{"compound": "LiCrF6", "space_group": "P-1", "method": "r²SCAN+U+rVV10", "rigidity modulus [GPa]": 14, "tensile modulus [GPa]": 34}
{"compound": "Ba2Zr11ZnAl2Bi2", "space_group": "I4/mmm", "method": "r²SCAN", "rigidity modulus [GPa]": 27, "tensile modulus [GPa]": 64}
{"compound": "Ti5Re3OsPd", "space_group": "P4/mmm", "method": "r²SCAN", "rigidity modulus [GPa]": 95, "tensile modulus [GPa]": 250}
{"compound": "Pr5Th3N8", "space_group": "R-3m", "method": "r²SCAN", "rigidity modulus [GPa]": 93, "tensile modulus [GPa]": 233}